{"compound": "ZrO2 (polar orthorhombic, No. 29) doped with La and Nb on 6.25% and 6.25% of the cation sites respectively", "system": "(001) thin film, in-plane biaxial strain 0%, one Zr28La2Nb2O64 quasirandom supercell, homogeneous ferroelectric switching along the Pbcm path in which O²⁻ penetrates the cation planes", "method": "PBEsol", "remark": "not checked against measurements", "polarisation switching barrier [meV per formula unit]": 124.8, "energy of the switched state relative to the initial state, with the dopant sites unchanged [meV per formula unit]": 0.8, "spontaneous polarization Ps (half the switched charge along c) [μC/cm2]": 67.8}
{"compound": "Y,H-codoped polar orthorhombic ZrO2 (Pca2₁) with Y on 3.12% of cation sites and H on 1.56% of anion sites", "system": "zero stress, one Zr31YO63H SQS supercell, best unconstrained minimum-energy path found for switching 32 f.u.", "method": "r2SCAN", "remark": "not checked against measurements; its saddle is one of uniform reversal", "polarisation switching barrier [meV per formula unit]": 37.7}
{"compound": "ZrO2 (polar orthorhombic, No. 29) doped with Sc and W on 12.5% and 6.25% of the cation sites respectively", "system": "zero stress, one Zr26Sc4W2O64 SQS supercell, best unconstrained minimum-energy path found for switching 32 f.u.", "method": "r2SCAN+rVV10", "remark": "not checked against measurements", "polarisation switching barrier [meV per formula unit]": 16.5}
{"compound": "Sc,H-codoped polar orthorhombic Hf0.5Zr0.5O2 (Pca2₁) with Sc on 6.25% of cation sites and H on 3.12% of anion sites", "system": "zero stress, one Hf15Zr15Sc2O62H2 SQS supercell, best unconstrained minimum-energy path found for switching 32 f.u.", "method": "r2SCAN", "remark": "not checked against measurements", "polarisation switching barrier [meV per formula unit]": 53.2}